Calculated properties

According to r2SCAN meta-GGA, a Ga atom (bonded to 6 O; to 5 O without the defect; 2.49 Å from the defect) at interstitial H (charge -1; as a hydroxyl; nearest metals Ga at 2.5 Å, Ga at 2.5 Å, Ga at 2.5 Å, Ga at 2.6 Å and In at 2.8 Å) in amorphous In-Ga-O with In:Ga = 1:2 (remark: such values missed their lab check; a learned potential made the glass; metals trap two of the electrons, and in HSE06 such forms are almost never as stable as charge +1; includes a lasting rearrangement of the glass) has a C_Q(⁷¹Ga) of -19.2 MHz and a quadrupolar asymmetry parameter ηQ of 0.81. According to r2SCAN meta-GGA, a Ga atom (bonded to 4 O; 2.55 Å from the defect) at interstitial H (charge -1; as H on metal; nearest metals In at 1.7 Å, Ga at 1.8 Å, Ga at 2.5 Å, Zn at 3.1 Å and Ga at 3.4 Å) in amorphous In-Ga-Zn oxide (In:Ga:Zn = 1:2:1) (remark: such values missed their lab check; a learned potential made the glass; usually not the lowest form at this charge; includes a lasting rearrangement of the glass) has a C_Q(⁷¹Ga) of 19.0 MHz and a quadrupolar asymmetry parameter ηQ of 0.09. According to r2SCAN meta-GGA, a Ga atom (bonded to 4 O; 3.24 Å from the defect) at an O vacancy holding one H (charge +1; as H on metal; the missing O was bonded to 3 Ga; nearest metals Ga at 1.9 Å, Ga at 2.2 Å, Ga at 2.2 Å, Ga at 3.2 Å and Ga at 3.4 Å) in amorphous Ga2O3 (remark: such values missed their lab check; a learned potential made the glass; the sign means little, as η is near 1) has a C_Q(⁷¹Ga) of -3.8 MHz and a quadrupolar asymmetry parameter ηQ of 0.97. At the r2SCAN meta-GGA level, a Ga atom (bonded to 4 O; 3.20 Å from the defect) at an O vacancy holding two H (charge +2; as one H on metal and a hydroxyl; the missing O was bonded to 4 Zn; nearest metals Zn at 1.8 Å, Zn at 2.1 Å, Zn at 2.7 Å, Zn at 2.9 Å and Ga at 3.5 Å) in amorphous multicomponent oxide with In, Ga and Zn cations in a mole ratio of 1:3:6 (remark: such values missed their lab check; a learned potential made the glass) shows a C_Q(⁷¹Ga) of -15.9 MHz and a quadrupolar asymmetry parameter ηQ of 0.51.